Calculated properties

We ran WC on B19 MoRh (uniaxial strain ε = -2.4% along [100]) and found that its density of states within about 0.2 eV of the Fermi energy is 0.827 states/eV per atom and its mean carrier speed at the Fermi energy is 4.768 10⁵ m/s.